| crystal | space group | system | theory | remark | result |
|---|---|---|---|---|---|
| HfZnSc2O6 | #146 | - | r²SCAN | - | ΔHf -3.33 eV per atom |
| TaLi3S4 | #215 | - | LDA | - | average volume per atom 25.6 Å³/atom |
| ordered Cu2Si0.5Ge0.5Se3 | #8 | - | PBEsol | - | wavenumber of the lowest-lying optical phonon at the Brillouin zone centre (negative if imaginary) 49.65 cm⁻¹ |
| Y2B | R-3m | - | LAK | - | theoretical band-gap energy 0.00 eV |
| Co4Al3Ti | #229 | - | RPA@PBEsol | doubtful: it includes the strain energy of another functional's geometry | energy relative to the composition-weighted average of TiCo and AlCo in their Pm-3m forms -22.85 meV per atom |
| Nb4Ta3 | #139 | -2.4% biaxial strain in the (001) plane, other dimensions held | PBEsol | without LO-TO splitting | highest phonon wavenumber at q = 0 (without LO–TO splitting) 223 cm⁻¹ |
| HfIn2 | P4/mmm | - | r2SCAN+SOC | - | electronic density of states near the Fermi level (within about 0.4 eV) 0.632 states/eV per atom |
| Pb5Se4Te | R3m | - | PBEsol | - | directionally averaged hole effective mass (harmonic mean) 0.655 m₀; C11 54.79 GPa; C12 50.86 GPa; C13 5.11 GPa; C33 18.88 GPa |
| half-Heusler RuNbSb | #216 | - | r²SCAN | - | average volume per atom 19.5 Å³/atom |
| ordered Ge0.25Si0.75 | #156 | +2.4% biaxial strain in the (0001) plane, other dimensions held | ωB97X | - | theoretical smallest direct gap 5.269 eV |
| Cd2RaAs2 | #164 | - | r²SCAN | - | average volume per atom 28.9 Å³/atom |
| CuRhAg2 | #99 | - | TPSS | - | average volume per atom 14.9 Å³/atom |